Simulation summary

At the DFT (r2SCAN) level, cubic silver molybdate (Ag2MoO4) (space group No. 227) (lattice parameters and atomic positions from r2SCAN+rVV10) shows a high-frequency dielectric constant of 4.93. In experiments on Cr2O3 (R-3c), the electronic permittivity is 6.5 (square of refractive index). At the hybrid DFT (HSE06) level, corundum-type chromia (structure relaxed with r2SCAN+D3) (remark: on the structure from r²SCAN+D3) shows a high-frequency dielectric constant of 5.27.